Crystal & Theory & Acceptor binding energy [eV] \\
\hline
AlN-based alloy (GaN fraction: 6%, dopant: Mg, doping level: 10^16.2/cm³, growth temp.: 1200 °C, anion share: 1) & VASP (PBEsol) & 0.250 \\